DFT results

Calculations on the In primary knock-on atom (PKA) in InP (space group F-43m) (15.7 eV PKA bonded to 4 P, 144-atom supercell, 0 K, recoil along [0.27 -0.77 1], 48° from the direction to a bonded neighbor, impact parameter 1.0 Å relative to the In atom 4.0 Å ahead, single trajectory) with HSE06 on r2SCAN geometries (remark: not checked against measurements) yield a stored defect energy after relaxation of 5.64 eV.